Simulation summary

reaction 3 RhCp(CO)2(g) + 4/3 Si3H8(g) → Rh3Si4(s) + 3 CpH(g) + 6 CO(g) + 23/6 H2(g) by ωB97M-V with measured sublimation enthalpies and rev-vdW-DF2's formation energy of the solid (remark: this method missed its lab check) => reaction enthalpy at 298 K -5.11 eV